PBEsol predicts that rhombohedral ScInGaAlSe6 (R3) has an elastic constant C13 of 19.97 GPa, an elastic constant C33 of 65.05 GPa, an elastic constant C44 of 8.42 GPa, a Poisson's ratio (Hill average) of 0.337, a longitudinal speed of sound in a polycrystal of 3.397 km/s and a transverse speed of sound in a polycrystal of 1.685 km/s.
PBEsol gives tetragonal Ti2VPd12 (I4/m) a density of states within about 0.4 eV of the Fermi level of 0.946 states/eV per atom, a spin polarisation near the Fermi level of 5.12 % and a largest spin moment on one atom of 1.064 μB.